Computed values

With r2SCAN+rVV10, we obtain for a Si atom (in C2H8NOSi; bonded to H, O and N, and to O of the surface) of the adsorbed product of the step O-SiH(NMe2)2* + H2O → O-SiH(NMe2)(OH)* + HNMe2 (earlier: SiH(NMe2)3 binds at O-H and loses NMe2 as HNMe2) on amorphous SiO2 with a surface OH density of 4.1 nm⁻² (surface concentration Γ = 0.69 nm⁻²) (remark: one small patch, and a learned potential made the glass; the surface is metastable, as it has a lower form; the product may have lower forms) a r(Si-H) of 1.47 angstrom, a r(Si-O) of 1.65 angstrom, a r(Si-N) of 1.70 angstrom, a bond length between adsorbate Si and surface O of 1.64 angstrom and a height h above the top non-H atom of the adsorbate-free slab of 1.0 angstrom.
With RPBE//rev-vdW-DF2, we obtain for the surface reaction HCHO_ads → HCO_ads + H_ads on Ir(111) with 13.6 × 10¹⁴ cm⁻² of preadsorbed F (cell cross-section 1.03 nm^2) (remark: not checked against measurements) a surface reaction energy ΔE, each adsorbate in its own cell of -0.08 eV.